Computed values

PdNi3 (Cmmm), +0.5% uniaxial strain along [001]
functional: MEAM (force field)
E_strained − E_unstrained: 0.193 meV per atom
applied uniaxial stress (σ > 0 for tension): 1.008 GPa